Calculated properties

Calculations on arsenic replacing oxygen (AsO) (site 1 of 4) in zinc silicate-V (Imma, no. 74) (1 out of 16) with r2SCAN meta-GGA yield a theoretical width of the largest electronic gap close to E$_F$ of 0.717 eV and a theoretical energy of the lowest unoccupied state relative to the highest occupied state of 0.717 eV. In experiments on undoped Zn2SiO4 (willemite, R-3), the band gap is 5.4 eV.
With DFT (PBEsol), we obtain for the (001) facet of Fe$_6$Pt$_5$Ni intermetallic (Immm, no. 71) (5.6 Å thick layer) a net magnetic moment μ of 1.70 Bohr magnetons per atom.
Calculations on mercury replacing silver (HgAg) in rubidium silver iron fluoride Rb$_2$AgFeF$_6$ (Fm$\bar{3}$m, no. 225) (1 out of 4) with PBEsol+DMFT (remark: not the ground state) yield a largest local d moment surviving at long times in the paramagnet of 4.827 Bohr magnetons and a largest unscreened (instantaneous) d-shell local moment of 4.844 Bohr magnetons.
With r2SCAN meta-GGA, we obtain for the neutral strontium vacancy (VSr) in SrYAl$_4$ intermetallic (F$\bar{4}$3m, no. 216) (periodic cell with 24 atoms) a DOS near E$_F$ (about ±0.4 eV) of 0.484 states/eV per atom.
Calculations on the (100) facet of MoPtNi$_2$ intermetallic (I4/mmm, no. 139) (5.6 Å thick layer) with r2SCAN meta-GGA yield a ⟨d$_{NN}$⟩ of 2.537 angstrom, a film thickness measured between the outermost atomic centers of 3.684 angstrom and a min. internuclear distance of 2.489 angstrom.
Calculations on a neutral silicon interstitial ($\mathrm{Si_{i}}$) in BaUSi$_2$O$_8$ (Cmcm, no. 63) (periodic cell with 24 atoms) with BLYP+U+D3(BJ)-ATM (remark: doubtful) yield a net μ$_{spin}$ per cell of 2 Bohr magnetons.
Calculations on Pb substituting for Al in AgAlO2 (Pna21) (1 in 8) with MACE-MPA-0+D3(BJ) (machine-learned potential) yield a substitutional energy of 6.29 eV.
Calculations on antimony replacing silicon (SbSi) in magnesium platinum silicide MgPtSi (Pnma, no. 62) (1 out of 16) with r2SCAN+D3(BJ)+SOC (remark: doubtful: it includes the strain energy of another functional's geometry) yield a substitutional energy of 0.91 eV.
Calculations on the titanium rhodium silicide Ti$_2$RhSi$_2$ (C2/m, no. 12) with r2SCAN meta-GGA yield a lattice parameter a of 9.739 angstrom, a unit-cell parameter b of 3.824 angstrom, a length of lattice vector c of 9.006 angstrom, a density of 5.712 g/cm3, a ⟨d$_{NN}$⟩ of 2.441 angstrom and a β angle of the conventional unit cell of 117.9 degrees.
With HISS, we obtain for HfZrTi2C2N2 (C2/m) a theoretical band-gap energy of 0.00 eV.
Calculations on lutetium replacing niobium (LuNb) in niobium oxide Nb$_4$O$_5$ (P4$_2$/nmc, no. 137) (1 out of 16) with r2SCAN meta-GGA yield a substitutional energy of -1.38 eV.
Calculations on the (100) facet of Ca$_3$Zn intermetallic (Pnma, no. 62) (11.8 Å thick layer) with N12 yield a DOS near E$_F$ (about ±0.2 eV) of 1.142 states/eV per atom.
Calculations on a neutral N vacancy in Ti3ZnCN (P-3m1) (48-atom cell, from the pure elements) with DFT (PBEsol) yield a defect formation enthalpy ΔH$_f$ of 4.03 eV.
Calculations on lead replacing indium (PbIn) in gold indium antimonide Au$_3$In$_3$Sb (R$\bar{3}$, no. 148) (1 out of 12) with MS-B86bl yield a DOS near E$_F$ (about ±0.4 eV) of 0.363 states/eV per atom.
Calculations on the calcium platinum gallium silicide CaPt$_2$GaSi (P4/nmm, no. 129) with PET-MAD-S 1.6 (machine-learned potential) yield a K$_0$ of 106 GPa.
Calculations on Ba$_7$Sr$_4$Ca intermetallic (P$\bar{3}$m1, no. 164) with optB88-vdW yield a theoretical energy of the lowest unoccupied state relative to the highest occupied state of 0.000 eV.
With MACE-MPA-0+D3(BJ) (machine-learned potential), we obtain for In substituting for Hg in MgHg2SSe2 (Cmc21) (1 in 12) a substitutional energy of -0.71 eV.
Calculations on the (010) facet of InGa$_2$BAs$_4$ (Cm, no. 8) (7.8 Å thick layer) with HSE06 hybrid DFT yield an electron affinity χ of 3.93 eV.
Calculations on selenium replacing tellurium (SeTe) (site 1 of 4) in copper gallium telluride CuGa$_5$Te$_8$ (C2, no. 5) (1 out of 24) with r2SCAN meta-GGA yield a substitutional energy of -0.33 eV.
Calculations on a film with its surfaces parallel to the (110) planes of lanthanum antimonide (LaSb) (thickness ≈ 15 Å, Lu substituted for the outermost La) with HSE03 yield a work function of 4.03 eV.
Calculations on ZrSn3Se8 (P2/m) with DFT-LDA yield a theoretical band-gap energy of 0.00 eV.
With MACE-MPA-0 (machine-learned potential), we obtain for Ir$_2$CoPt intermetallic (R3m, no. 160) an elastic tensor component C$_{44}$ of 118.5 GPa, a Poisson's ratio (Hill) of 0.294, an isotropic aggregate V$_P$ of 5.149 km s⁻¹, a polycrystalline transverse sound velocity of 2.779 km s⁻¹ and a Debye temperature from elastic constants of 382.4 K.
With r2SCAN meta-GGA, we obtain for gallium replacing indium (GaIn) (next to 4 In and 8 Ti) in Ti$_5$In$_3$ intermetallic (Cmmm, no. 65) (1 out of 12) a DOS near E$_F$ (about ±0.4 eV) of 1.115 states/eV per atom.
Calculations on a neutral antimony-on-titanium antisite (SbTi) in scandium titanium bismuth antimonide Sc$_2$Ti$_2$BiSb (I4mm, no. 107) (periodic cell with 30 atoms) with r2SCAN meta-GGA yield a DOS near E$_F$ (about ±0.4 eV) of 0.929 states/eV per atom.
Calculations on manganese sulfide (MnS) (I$\bar{4}$m2, no. 119) with DD-RSH-CAM yield a theoretical width of the largest electronic gap close to E$_F$ of 3.524 eV, a theoretical energy of the lowest unoccupied state relative to the highest occupied state of 3.524 eV and a maximum atom-resolved spin moment of 4.411 Bohr magnetons. When MnS (α, Fm-3m) is measured, the ordered moment is 5 μB (for Mn, 4.2 K).
With r2SCAN meta-GGA, we obtain for the (010) surface of Ba3Al2GeSi (Imm2) (12.5 Å film) a theoretical band-gap energy of 0.00 eV.
With DFT (PBEsol), we obtain for W$_2$Ir$_5$Pt intermetallic (Amm2, no. 38) a DOS near E$_F$ (about ±0.4 eV) of 0.657 states/eV per atom.
Calculations on Na3HoCl6 (001) (P2_1/c) (10.1 Å thick) with PET-OMat-S (machine-learned potential) yield a surface energy of 0.13 J m-2.
With optB88-vdW, we obtain for Cd substituting for Cu (next to 8 Au and 4 Zn) in Au4Cu3Zn (C2/m) (1 in 12) (remark: doubtful: it includes the strain energy of another functional's geometry) a substitutional energy of -0.12 eV.
With rVV10, we obtain for a neutral Se-on-Sb antisite (next to 1 S) in Sb6S2Se2Te5 (P-1) (30-atom cell) a largest displacement magnitude among host-lattice atoms of 0.339 angstrom.
Calculations on the neutral iridium vacancy (VIr) (next to 10 Ir and 2 Zn) in Ir$_7$Zn intermetallic (Fm$\bar{3}$m, no. 225) (supercell of 32 atoms, under zinc-rich conditions) with DFT (PBEsol) (remark: doubtful) yield a defect formation enthalpy ΔH$_f$ of 1.92 eV.
With DFT (PBEsol), we obtain for the (010) facet of Nb$_5$Cr intermetallic (Cmmm, no. 65) (13.4 Å thick layer) a DOS near E$_F$ (about ±0.2 eV) of 1.193 states/eV per atom.